{"formula": "Al2TeO6", "sg": "P42/mnm", "xc": "DFT (r2SCAN)", "net spin moment [μB per atom]": 0.00}